Calculations on the (0001) facet of FOY (R$\bar{3}$m, No. 166) with band alignment in G0W0 (on r2SCAN's bands) yield an ionization energy (G0W0) of 8.38 eV and a G0W0 electron affinity of the most stable surface of 0.99 eV.
Calculations on the (100) surface of PbHf3Si4O16 (P-4m2) with band alignment in G0W0 (on r2SCAN's bands) yield an ionization energy (G0W0) of 9.68 eV and a G0W0 electron affinity of the most stable surface of 5.45 eV.
Calculations on the (0001) facet of CaCl$_{6}$Ti (P312, No. 149) with band alignment in G0W0 (on r2SCAN's bands) yield an ionization energy (G0W0) of 9.50 eV and a G0W0 electron affinity of the most stable surface of 4.91 eV.
Calculations on the (001) surface of Pb2CdO2Cl2 (C2/m) with band alignment in G0W0 (on r2SCAN's bands) yield an ionization energy (G0W0) of 6.85 eV and a G0W0 electron affinity of the most stable surface of 2.98 eV.
Calculations on the (010) facet of F$_{9}$PbTa (C2/c, No. 15) with band alignment in G0W0 (on r2SCAN's bands) yield an ionization energy (G0W0) of 12.44 eV and a G0W0 electron affinity of the most stable surface of 8.26 eV.
Calculations on the (010) facet of InLiO$_{4}$Si (Pnma, No. 62) with band alignment in G0W0 (on r2SCAN's bands) yield an ionization energy (G0W0) of 9.10 eV and a G0W0 electron affinity of the most stable surface of 2.86 eV.
Calculations on the (010) facet of O$_{16}$PbSi$_{4}$Zr$_{3}$ (Cm, No. 8) with band alignment in G0W0 (on r2SCAN's bands) yield an ionization energy (G0W0) of 9.51 eV and a G0W0 electron affinity of the most stable surface of 5.36 eV.
As measured, PbTiO3 (P4mm) has an ionisation energy of 6.9 eV (valence band maximum relative to vacuum). With band alignment in G0W0 (on r2SCAN's bands), we obtain for the (110) surface of tetragonal PbTiO3 (P4mm) an ionization energy (G0W0) of 6.59 eV and an EA (G0W0) of 3.24 eV.
Calculations on the (011) facet of InO$_{4}$Sb (P2$_{1}$/c, No. 14) with band alignment in G0W0 (on r2SCAN's bands) yield an ionization energy (G0W0) of 9.27 eV and a G0W0 electron affinity of the most stable surface of 6.04 eV.
With band alignment in G0W0 (on r2SCAN's bands), we obtain for the (001) facet of Al$_{2}$SSe (P2/m, No. 10) an ionization energy (G0W0) of 6.63 eV and a G0W0 electron affinity of the most stable surface of 4.03 eV.
With band alignment in G0W0 (on r2SCAN's bands), we obtain for the (0001) facet of Cl$_{12}$Li$_{2}$PbZn$_{3}$ (P$\bar{3}$1m, No. 162) an ionization energy (G0W0) of 9.81 eV and a G0W0 electron affinity of the most stable surface of 6.03 eV.
Calculations on the (0001) surface of LiMgCl3 (P-31m) with band alignment in G0W0 (on r2SCAN's bands) yield an ionization energy (G0W0) of 8.45 eV and a G0W0 electron affinity of the most stable surface of -0.17 eV.
Calculations on the (010) facet of GeInNaO$_{4}$ (Pnma, No. 62) with band alignment in G0W0 (on r2SCAN's bands) yield an ionization energy (G0W0) of 8.31 eV and a G0W0 electron affinity of the most stable surface of 3.38 eV.
With band alignment in G0W0 (on r2SCAN's bands), we obtain for the (110) surface of SbO(AsO4) (C2/c) an ionization energy (G0W0) of 12.15 eV and a G0W0 electron affinity of the most stable surface of 7.19 eV.
Calculations on the (107) surface of PbBiO2I (I4mm) with band alignment in G0W0 (on r2SCAN's bands) yield an ionization energy (G0W0) of 6.39 eV and a G0W0 electron affinity of the most stable surface of 3.59 eV.
With band alignment in G0W0 (on r2SCAN's bands), we obtain for the (001) facet of ClNbO$_{2}$ (P2$_{1}$/m, No. 11) an ionization energy (G0W0) of 9.32 eV and a G0W0 electron affinity of the most stable surface of 4.92 eV.